Computed values

Task: estimate the TPSS result for the GeSi3(010) surface (space group P2_1/m) (7.8 Å film, hydrogen-capped).
Answer: electron affinity 3.2 eV

Task: estimate the HSE06@PBE result for the cubic GaN(110) surface (6.4 Å film).
Answer: electron affinity 4.0 eV
In experiments on GaN (P63mc), the electron affinity is 4.1 eV (n-type).